| compound | case | theory | remark | result |
|---|---|---|---|---|
| amorphous GeO2 network | reaction Ge-O + NH3 → Ge-NH2 + H-O of one molecule with one Ge-O bond, at one 1.76 Å bond picked as typical, with the attacked Ge bonded to O at 1.74, O at 1.75, O at 1.76 and O at 1.77 Å, and the leaving O to 2 Ge at an angle of 126° to the bond, in the product | r2SCAN+rVV10 | a learned potential made the glass; other bonds change too; the attacked bond doesn't fully break | Bader charge of the attacked Ge 2.50 e; Bader charge of the leaving O -1.29 e; Bader charge of the molecule's N -1.38 e; Bader charge of the transferred H 0.68 e |
| amorphous GeSe network | reaction Ge-Se + H2O → Ge-OH + H-Se of one molecule with one Ge-Se bond, at one 2.37 Å bond picked as typical, with the attacked Ge bonded to 2 Se and 2 Ge, and the leaving Se to 2 Ge at an angle of 107° to the bond, before the molecule comes | r2SCAN+rVV10 | a learned potential made the glass | Bader charge of the attacked Ge 0.53 e; Bader charge of the leaving Se -0.63 e |
| amorphous GeSe2 network | reaction Ge-Se + HBr → Ge-Br + H-Se of one molecule with one Ge-Se bond, at one 2.51 Å bond picked as typical, with the attacked Ge bonded to 3 Se and 1 Ge, and the leaving Se to 3 Ge at angles of 105° and 111° to the bond, in the product | r2SCAN+rVV10 | a learned potential made the glass | Bader charge of the attacked Ge 0.82 e; Bader charge of the leaving Se -0.29 e; Bader charge of the molecule's Br -0.45 e; Bader charge of the transferred H 0.04 e |